Computed values

[HSE06] cubic ZnTe, Sn atom occupying a Te lattice site, charge -2: distance between Sn and its 4 nearest Zn neighbours = 2.52 angstrom, force constant k of the Sn–Zn stretch (4 nearest Zn atoms) = 7.0 eV/Å²